Calculated properties

Mg-Sr-Zn compound MgSr$_{2}$Zn in Fm$\bar{3}$m, cubic by HSE06 -> formation enthalpy -0.06 eV/atom
SnTaS$_{3}$Se in P3m1, trigonal by HSE06 (remark: doubtful: it includes the strain energy of another functional's geometry) -> formation enthalpy -0.69 eV/atom
Pt$_{2}$SnSiS$_{2}$ in P2$_{1}$, monoclinic by AM05 -> formation enthalpy -0.60 eV/atom
ScInSb$_{2}$Te$_{6}$ in R3m, rhombohedral by rSCAN (remark: doubtful: it includes the strain energy of another functional's geometry) -> formation enthalpy -0.49 eV/atom
Hg$_{4}$SeTe$_{3}$ in R3m, rhombohedral by PBEsol -> formation enthalpy -0.15 eV/atom
V-Pt compound V$_{5}$Pt$_{3}$ in P$\bar{4}$m2, tetragonal by PBEsol -> formation enthalpy -0.45 eV/atom
titanium gallium boride Ti$_{3}$GaB in Pm$\bar{3}$m, cubic by LDA -> formation enthalpy -0.46 eV/atom
AlScCu$_{2}$O$_{2}$Te$_{2}$ in P4mm, tetragonal by r2SCAN -> formation enthalpy -1.45 eV/atom
CoC$_{2}$N$_{2}$S$_{2}$ in P$\bar{1}$, triclinic by PET-OMat-S (machine-learned potential) (remark: doubtful: it includes the strain energy of another functional's geometry) -> formation enthalpy 0.13 eV/atom; vs observed: CoC2N2S2 (C2/m): formation enthalpy = 101 kJ/mol, or 0.15 eV/atom (298 K)
gallium scandium indium nitride GaSc$_{2}$In$_{3}$N$_{6}$ in P3m1, trigonal by r2SCAN+rVV10 -> formation enthalpy -0.77 eV/atom
barium hafnium arsenide BaHfAs$_{2}$ in P6$_{3}$/mmc, hexagonal by MS-PBEl -> formation enthalpy -1.09 eV/atom
cadmium yttrium oxide CdY$_{2}$O$_{4}$ in Cmcm, orthorhombic by vdW-DF-cx -> formation enthalpy -3.07 eV/atom
scandium molybdenum tin germanide Sc$_{4}$Mo$_{4}$Sn$_{3}$Ge in I4mm, tetragonal by PBEsol -> formation enthalpy -0.35 eV/atom
YCd$_{2}$AsO$_{6}$ in R3, rhombohedral by r2SCAN+rVV10 -> formation enthalpy -2.04 eV/atom
Sb$_{2}$O$_{2}$Se in I4/mmm, tetragonal by PBEsol -> formation enthalpy -0.97 eV/atom
silver indium sulfide AgInS$_{2}$ in Pmn2$_{1}$, orthorhombic by MS0 -> formation enthalpy -0.37 eV/atom